HSE06-D3(BJ)//r2SCAN+rVV10 run on a-SiO₂ slab with 4.1 surface OH per nm², reaction O-H* + SiMe2(tBu)(NMe2) → O-SiMe2(tBu)* + HNMe2 (SiMe2(tBu)(NMe2) = (tert-butyl)(dimethylamino)dimethylsilane), in-plane cell area 1.45 nm² (remark: r2SCAN+rVV10 missed its lab check on barriers; a lower path may exist; one patch of a glass that a learned potential made; the slab has a lower form) finished: reaction barrier from the adsorbed state = 0.81 eV, energy of the transition state with respect to the separated reactants = -0.33 eV
r2SCAN run on HfZrO4 (space group Pc), vacancy of O next to interstitial H, polar orthorhombic phase, Hf and Zr in alternate (001) planes, charge +1, at a 3-fold site of O, C1 symmetry, atom: the defect's H, with 2 Hf, 1 Zr and 2 O as neighbours (remark: the H fills the vacancy; the structure may be metastable in r2SCAN) finished: largest wavenumber from the one-atom partial Hessian (rest of the lattice frozen) = 1281 1/cm, middle principal Einstein frequency of the atom with the rest of the lattice held fixed = 945 1/cm, Einstein wavenumber along the softest principal axis (all other atoms fixed) = 778 1/cm